Simulation summary

Formula & Symmetry & System & Method & Remark & E$_{surf}$ [J/m2] \\
\hline
Ag$_{3}$SeF$_{2}$(010) & Immm, #71 & 5.2 Å thick film & DFT (r2SCAN) & - & 0.36 \\
tantalum nickel phosphide TaNiP & Pnma, #62 & (100) surface, 9.1 Å thick film & r2SCAN+rVV10 & - & 2.89 \\
Fe$_{5}$Ir intermetallic & Cmmm, #65 & (010) surface, 4.3 Å thick film & DFT (PBEsol) & - & 3.00 \\
hafnium vanadium carbide Hf$_{2}$V$_{2}$C$_{3}$ & C2/m, #12 & (001) surface, 5.0 Å thick film & HISS & doubtful: it includes the strain energy of another functional's geometry & 2.67 \\
Mn2GaGe & I4mm & (110) surface, 5.7 Å film & MACE-MPA-0 (machine-learned potential) & - & 1.33 \\
Pd$_{2}$Al intermetallic & Pnma, #62 & (100) surface, 8.1 Å thick film & DFT (r2SCAN) & - & 1.74 \\
magnesium zinc selenide MgZn$_{2}$Se$_{3}$ & I$\bar{4}$m2, #119 & (100) surface, 4.0 Å thick film & r2SCAN+D3(BJ) & - & 0.50 \\
ThSi2-type YSi$_{2}$(110) & - & 8.3 Å thick film & r2SCAN+SOC & - & 0.74 \\
PdNi intermetallic & P3m1, #156 & (11$\bar{2}$0) surface, 7.9 Å thick film & DFT (r2SCAN) & - & 1.83 \\
Ba$_{2}$HfS$_{2}$Se$_{2}$(001) & I4/mmm, #139 & 16.2 Å thick film & DFT (r2SCAN) & - & 0.31 \\
MnRh$_{3}$Ga$_{2}$ intermetallic & P$\bar{3}$m1, #164 & (11$\bar{2}$0) surface, 6.3 Å thick film & hybrid DFT (HSE06) & doubtful: it includes the strain energy of another functional's geometry & 1.84 \\
calcium gold germanide Ca$_{5}$Au$_{4}$Ge & P4/mmm, #123 & (110) surface, 10.0 Å thick film & r2SCAN+SOC & doubtful: it includes the strain energy of another functional's geometry & 0.72 \\